α-cristobalite SiO2(101) surface with a single-silanol density of 4.9 nm⁻², reaction O-Ni(acac)* + H2 → O-NiH* + Hacac (co-reactant's ligand exchange; following O-H* + Ni(acac)2 → O-Ni(acac)* + Hacac; the grafted Ni is bonded to one O and one OH of the surface), surface cell area 1.63 nm² | r2SCAN+rVV10 | zero-point correction to the activation barrier (from the adsorbed state) 0.03 eV | zero-point correction to the transition-state energy (relative to the separated reactants) 0.10 eV | zero-point correction to the adsorption energy before reaction 0.07 eV | zero-point correction to the reaction energy (from the separated reactants to the separated products) 0.11 eV